Computed values

## substrate-free ZrO₂ film with a thickness of 8 cation layers, cut parallel to the (011) plane of the polar Pca21 crystal, polar axis: c, cell area: 38 Å², adsorbed H₂O: 3 per face, H⁺ moved from positive to negative face: 1
PBEsol on r²SCAN+rVV10 geometries results
remark: not checked against measurements
E − E_ref (ref.: bulk monoclinic P21/c with isolated H₂O at 0 K): -20.1 meV per cation